HfO2:Ca (3.12 cat%) in the monoclinic P21/c phase with compensating V_O on 1.56% of sites, clamped to the polar phase's (111) plane at +3% biaxial strain, in its own lowest orientation, one quasi-random Hf31CaO63 cell; r2SCAN meta-GGA (remark: not checked against measurements); calculated Eg (counting any defect levels): 4.2 eV
orthorhombic Pca2_1 ZrO2 with La and Si on 6.25% and 3.12% of the cation sites and compensating V_O on 1.56% of the O sites, stress-free, one quasi-random Zr29La2SiO63 cell; DFT (PBEsol) (remark: not checked against measurements); calculated Eg (counting any defect levels): 3.6 eV
anatase cell of 8 TiO2 units with 1 Be and 2 Sb occupying Ti positions, lowest arrangement found, stress-free, space group P1; HSE06 on r2SCAN+rVV10 geometries (remark: not checked against measurements); calculated Eg: 3.8 eV
Te:ZrO2 in the antipolar Pbca phase, 6.25 cation% Te, stress-free, one quasi-random Zr30Te2O64 cell; HSE06 on r2SCAN+rVV10 geometries (remark: not checked against measurements); calculated Eg (counting any defect levels): 4.2 eV
tetragonal (P42/nmc) Hf0.5Zr0.5O2 with Lu on 6.25% of the cation sites and Ta on 6.25% of the cation sites, stress-free, one quasi-random Hf14Zr14Lu2Ta2O64 cell; HSE06 hybrid DFT (remark: not checked against measurements; the tetragonal cell is distorted, and is tetragonal only on average); calculated Eg (counting any defect levels): 5.7 eV
tetragonal (P42/nmc) ZrO2 with Ge on 6.25% of the cation sites, clamped to the polar phase's (001) plane at -3% biaxial strain, in its own lowest orientation, one quasi-random Zr30Ge2O64 cell; r2SCAN+rVV10 (remark: not checked against measurements); calculated Eg (counting any defect levels): 4.7 eV
an 8-layer stack of H-MoTe2 in AbA BcB CaC AbA BcB CaC AbA BcB stacking, sites lettered from the bottom, anions in capitals; HSE06 on r2SCAN+rVV10 geometries (remark: not checked against measurements); calculated Eg: 1.1 eV
gadolinium-doped ZrO2 in the polar Pca2_1 phase, Gd on 6.25% of cation sites with compensating V_O on 1.56% of O sites, (001) film at +3% biaxial strain, one quasi-random Zr30Gd2O63 cell, uniform polarization reversal through the tetragonal structure; HSE06 on r2SCAN+rVV10 geometries (remark: the tetragonal structure is no minimum here, so the path may pass by others; 4f levels left out); calculated Eg (at the transition state): 5.0 eV
t-ZrO2 (space group P42/nmc) co-doped with 6.25% Y and 3.12% Si on cation sites plus 1.56% compensating V_O per O site, stress-free, one quasi-random Zr29Y2SiO63 cell; DFT (PBEsol) (remark: not checked against measurements); calculated Eg (counting any defect levels): 4.0 eV
Nd/F co-substituted rutile TiO2 (1 Ti-site Nd and 1 O-site F per 8 f.u.), lowest arrangement found, stress-free, space group P1; HSE06 on r2SCAN+rVV10 geometries (remark: not checked against measurements; the rutile cell is partly reconstructed; 4f levels left out); calculated Eg: 4.2 eV
layered hexagonal phase of AlN with a lutetium cation fraction of 16.7%, constrained to stay flat, clamped to the wurtzite phase's (0001) plane at 0% biaxial strain, one quasi-random Al40Lu8N48 cell; r2SCAN+rVV10 (remark: the same calculation in HSE06 missed its lab check); calculated Eg (counting any defect levels): 2.6 eV
Sc- and F-doped o-Hf0.5Zr0.5O2 (Pca2₁), Sc on 6.25% of cation sites and F on 3.12% of anion sites, stress-free, one quasi-random Hf15Zr15Sc2O62F2 cell, uniform polarization reversal through the tetragonal structure; HSE06 on r2SCAN+rVV10 geometries; calculated Eg (at the transition state): 6.0 eV
Lu-doped wurtzite GaN with Lu on 8.33% of cation sites, (0001) film at -3% biaxial strain, one quasi-random Ga44Lu4N48 cell; DFT-LDA (remark: the same calculation in HSE06 missed its lab check); calculated Eg (counting any defect levels): 2.3 eV
(Ca, Ta) co-doped TiO2 in the α-PbO2 structure (1 Ca and 2 Ta on Ti sites per 8 f.u.), lowest arrangement found, stress-free, space group C2; HSE06 on r2SCAN+rVV10 geometries (remark: not checked against measurements; functionals give different forms of the α-PbO2-type cell; the α-PbO2-type cell's phonons weren't tested); calculated Eg: 4.4 eV
wurtzite GaN with La on 41.7% of the cation sites, stress-free, one quasi-random Ga28La20N48 cell; DFT (PBEsol) (remark: the same calculation in HSE06 missed its lab check); calculated Eg (counting any defect levels): 1.1 eV
(Gd, Ta) co-doped monoclinic Hf0.5Zr0.5O2 (P21/c) with 6.25% Gd and 6.25% Ta on the cation sites, stress-free, one quasi-random Hf14Zr14Gd2Ta2O64 cell; HSE06 on r2SCAN+rVV10 geometries (remark: not checked against measurements; 4f levels left out); calculated Eg (counting any defect levels): 5.2 eV
rutile-type TiO2 with 1 substitutional Al on the Ti sublattice and 1 interstitial Li per 8-formula-unit cell, lowest arrangement found, stress-free, space group P1; HSE06 on r2SCAN+rVV10 geometries (remark: not checked against measurements); calculated Eg: 3.7 eV
layered hexagonal phase of AlN with a scandium cation fraction of 50%, constrained to stay flat, clamped to the wurtzite phase's (0001) plane at -3% biaxial strain, one quasi-random Al24Sc24N48 cell; HSE06 on r2SCAN+rVV10 geometries (remark: this method missed its lab check); calculated Eg (counting any defect levels): 2.0 eV
magnesium-doped HfO2 in the polar Pca2_1 phase, Mg on 6.25% of cation sites with compensating V_O on 3.12% of O sites, (001) film at +2% biaxial strain, one quasi-random Hf30Mg2O62 cell; HSE06 on r2SCAN+rVV10 geometries (remark: not checked against measurements); calculated Eg (counting any defect levels): 5.4 eV
180° domain wall on (010) in polar orthorhombic (Pca21) HfO2, with the tetragonal pattern reversed and the polar layers in register, which is locally Pbca, strained across the polar axis by -3% along a and 0% along b; HSE06 on r2SCAN+rVV10 geometries (remark: not checked against measurements); calculated Eg (of a single domain, on the supercell's k-mesh): 6.1 eV; calculated Eg (with the walls, on the supercell's k-mesh): 6.0 eV; valence band maximum referenced to the monodomain VBM: -0.02 eV; conduction band edge energy referenced to the single-domain conduction band edge: -0.10 eV
perovskite SrTiO3 with 1 Al for Ti and 1 F for O in 8 formula units, lowest arrangement found, stress-free, space group P1; DFT (PBEsol) (remark: not checked against measurements; its symmetry isn't settled); calculated Eg: 1.8 eV
wurtzite GaN alloyed with Mg and Zr at 8.33% and 8.33% of the cation sites, respectively, (0001) film at 0% biaxial strain, one quasi-random Ga40Mg4Zr4N48 cell; HSE06 on r2SCAN+rVV10 geometries (remark: this method missed its lab check); calculated Eg (counting any defect levels): 3.1 eV
antipolar orthorhombic (Pbca) HfO2 with Sc on 3.12% of the cation sites and Nb on 3.12% of the cation sites, stress-free, one quasi-random Hf30ScNbO64 cell; r2SCAN meta-GGA (remark: not checked against measurements); calculated Eg (counting any defect levels): 3.6 eV
6.25 cat.% Al-doped tetragonal (P42/nmc) HfO2 with charge-compensating vacancies on 1.56% of the oxygen sites and the dopants filling consecutive cation planes perpendicular to the c axis of the polar phase, stress-free, Hf30Al2O63 cell; r2SCAN meta-GGA (remark: not checked against measurements; the tetragonal cell is distorted, and is tetragonal only on average); calculated Eg (counting any defect levels): 4.8 eV
ZrO2:Ca (3.12 cat%) in the monoclinic P21/c phase with compensating V_O on 1.56% of sites, clamped to the polar phase's (001) plane at +2% biaxial strain, in its own lowest orientation, one quasi-random Zr31CaO63 cell; r2SCAN+rVV10 (remark: not checked against measurements); calculated Eg (counting any defect levels): 4.1 eV
Ruddlesden-Popper form of Sr3Ti2O7, (001) film clamped to the lattice of LaNiO3, space group Ccce; DD-PBE0 on r2SCAN+rVV10 geometries (remark: not checked against measurements); calculated Eg: 3.8 eV
anatase polymorph of TiO2 with 2 O-site vacancies and substitution of 2 Ti by Ca per 8 formula units, lowest arrangement found, stress-free, space group P-1; DFT (PBEsol) (remark: not checked against measurements; the anatase cell is probably only metastable; the anatase cell is partly reconstructed); calculated Eg: 2.9 eV
8-formula-unit anatase TiO2 cell containing 1 Zn_Ti and 1 oxygen vacancy (V_O), lowest arrangement found, stress-free, space group Cm; HSE06 on r2SCAN+rVV10 geometries (remark: not checked against measurements); calculated Eg: 3.9 eV
polar orthorhombic (Pca21) Hf0.75Zr0.25O2 with Sr on 6.25% of the cation sites and compensating vacancies on 3.12% of the O sites, stress-free, one quasi-random Hf23Zr7Sr2O62 cell; r2SCAN meta-GGA (remark: not checked against measurements); calculated Eg (counting any defect levels): 4.0 eV
an antiparallel bilayer of ZrSe2 in AbC AcB stacking, under a vertical pressure of 4 GPa, sites lettered from the bottom, anions in capitals; rev-vdW-DF2 (remark: not checked against measurements); calculated Eg: 0.4 eV
Pca21-phase HfO2 in which Ce fills adjacent cation planes normal to b in turn, on 12.5% of the cation sites, stress-free, Hf28Ce4O64 cell; HSE06 hybrid DFT (remark: not checked against measurements); calculated Eg (counting any defect levels): 4.0 eV
HfO2 (tetragonal, P42/nmc) with [Zr] = 25% of cation sites and the dopants filling consecutive cation planes normal to the FE-phase a axis one by one, stress-free, Hf24Zr8O64 cell; DFT-LDA; calculated Eg (counting any defect levels): 4.2 eV